compound & method & remark & thermochemical threshold at 0 K [eV] \\
\hline
dissociative ionization of gaseous Mo(O$_{2}$CH)$_{3}$ by electron impact to give Mo(O$_{2}$CH)$_{2}$, rearranged O$_{2}$CH⁺ and 2 outgoing electrons & r²SCAN-D4//ωB97X-D3(BJ) & not checked against measurements & 11.79 \\
electron-induced loss of a singly charged fluorine cation from gas-phase SnF$_{2}$ leaving neutral SnF and 2 free electrons & PBE0-D3(BJ)//ωB97X-D3(BJ) & not checked against measurements & 22.53 \\
the gas-phase dissociative ionization e⁻ + Si(OH)(OEt) → Si(OEt) + OH⁺ + 2 e⁻ & PBE0-D3(BJ)//ωB97X-D3(BJ) & not checked against measurements & 18.08 \\
dissociative attachment process e + BH$_{3}$(CO) → H⁻ + BH$_{2}$(CO) in the gas phase & PBE0-D3(BJ)//ωB97X-D3(BJ) & not checked against measurements & 2.58 \\
gas-phase dissociative ionization e⁻ + Al(O)Me → AlMe + O⁺ + 2 e⁻ & ωB97M-V//ωB97X-D3(BJ) & not checked against measurements & 18.92 \\
formation of the IF⁺/F⁻ ion pair in electron collisions with free IF$_{2}$ molecules & B2GP-PLYP-D3(BJ)//ωB97X-D3(BJ) & not checked against measurements & 9.08 \\
gas-phase dissociative ionization e⁻ + Mo(allyl)3 → Mo(allyl)2⁺ + allyl + 2 e⁻ & ωB97M-V//ωB97X-D3(BJ) & not checked against measurements & 8.86 \\
gas-phase dissociative electron attachment e⁻ + SiH(NHMe) → Si(NHMe) + H⁻ & PBE0-D3(BJ)//ωB97X-D3(BJ) & not checked against measurements & 2.47 \\
reaction IrF(CO)(g) + e⁻ → Ir(CO)⁺(g) + F(g) + 2e⁻ & CCSD(T)//ωB97X-D3(BJ) & not checked against measurements & 12.76 \\
the gas-phase dissociative ionization e⁻ + SiF3(NH2) → SiF3⁺ + NH2 + 2 e⁻ & B2GP-PLYP-D3(BJ)//ωB97X-D3(BJ) & not checked against measurements & 14.13 \\
dissociative electron attachment to gas-phase Si(SiCl$_{3}$)Cl$_{2}$ forming SiCl$_{3}$⁻ and SiCl$_{2}$ & CCSD(T)//ωB97X-D3(BJ) & not checked against measurements & -1.38 \\
gas-phase EI fragmentation RuCl3(OH) + e⁻ → [RuCl2(OH)]⁺ + Cl + 2e⁻ & B2GP-PLYP-D3(BJ)//ωB97X-D3(BJ) & not checked against measurements & 11.63 \\
the gas-phase dissociative electron attachment e⁻ + FeF2(CO)3 → FeF2(CO)2⁻ + CO & B2GP-PLYP-D3(BJ)//ωB97X-D3(BJ) & not checked against measurements; a ground state's spin is unsure & -1.36 \\
the gas-phase dissociative electron attachment e⁻ + GaHMeCl → GaHMe + Cl⁻ & r²SCAN-D4//ωB97X-D3(BJ) & not checked against measurements & 1.05 \\
formation of the InF(NH$_{2}$)⁺/F⁻ ion pair in electron collisions with free InF$_{2}$(NH$_{2}$) molecules & CCSD(T)//ωB97X-D3(BJ) & not checked against measurements & 9.11 \\
gas-phase dissociative ionization e⁻ + Ru(CO)4(NMe3) → Ru(CO)4⁺ + NMe3 + 2 e⁻ & ωB97M-V//ωB97X-D3(BJ) & not checked against measurements; far from the other functionals & 8.19 \\